{"compound": "strontium dialuminate", "space_group": "C2/c", "system": "Cu_Al (site 2 of 2), 1 in every 16 substituted", "method": "BEEF-vdW", "net spin moment of the cell [μB]": 2, "largest spin moment on one atom [μB]": 0.884}
{"compound": "TlCdZrF7", "space_group": "Cmcm", "system": "neutral Tl_Zr, periodic cell with 40 atoms", "method": "DD-RSH-CAM", "calculated widest gap near the Fermi level [eV]": 4.518, "calculated gap between filled and empty levels [eV]": 1.714, "net spin moment of the cell [μB]": 1, "largest spin moment on one atom [μB]": 0.271}